| crystal | system | theory | remark | result |
|---|---|---|---|---|
| dissociation of adsorbed Al(CH3)Cl into adsorbed AlCl and CH3 on the Al/Rh-terminated RhAl(110) surface bearing 5.9 Al(CH3) per nm² | in-plane cell area 1.01 nm² | rev-vdW-DF2 | this method missed its lab check on clean surfaces' barriers; the layer rearranges into a higher form than its reference, and a lower one may exist; a lower path, on which other bonds change too, may exist; only an estimate, as no saddle converged | forward barrier Ea,fwd, referenced to the adsorbed reactant 3.50 eV; reverse barrier referenced to the products adsorbed separately 2.25 eV; transition-state destabilisation relative to the clean surface, both energies referenced to the gas (positive = less stable) 3.37 eV |
| oxygen vacancy (V_O) close to the interface between amorphous SiO2 and amorphous InGaZnO4 | 0.8 Å into the amorphous InGaZnO4 from interface 1, total charge +2, reaction: among the atoms of H in the O vacancy + H on a nearby anion, a step that breaks Zn-O, Zn-O, O-H and Si-H and forms Ga-O, Zn-O, Zn-O, O-H and Si-H | DFT-HSE06 | one path at one site in one model; a more direct path may be much lower; may include a change elsewhere in the stack; only one step of a longer route, starting from an intermediate; the reactants have a lower arrangement; not checked against measurements | activation barrier in the forward direction 1.06 eV |
| subsurface interstitial N under the Sc-terminated ScSi(010) surface | axes c < a < b, 1.7 N atoms/nm², most stable site 2.15 to 4.3 Å deep | rev-vdW-DF2 | this method missed its lab check on pure metals; run without spin, though it may be magnetic | absorption energy of N relative to NH3(g) − 3/2 H2(g) (negative = exothermic) -0.29 eV |
| amorphous multicomponent oxide with In, Ga and Zn cations in a mole ratio of 5:1:6 | O atom (bonded to 2 In, 1 Ga and 1 Zn; 3.32 Å from the defect) at an O vacancy holding two H (charge +2; as one H on metal and a hydroxyl; the missing O was bonded to 2 In and 1 Ga; nearest metals Ga at 1.8 Å, In at 2.3 Å, In at 2.4 Å, Zn at 3.4 Å and Zn at 3.7 Å) | LAK on r2SCAN geometries | such values missed their lab check; a learned potential made the glass; the sign means little, as η is near 1 | ¹⁷O C_Q -2.71 MHz |